[MACE-MPA-0 (machine-learned potential)] Mg2Zn2SSeTe2 in P4mm (remark: doubtful: it includes the strain energy of another functional's geometry): formation energy from the elements = -0.67 eV atom⁻¹
[DFT (PBE)] Pb4SSeTe2 in Pmm2: formation energy from the elements = -0.46 eV atom⁻¹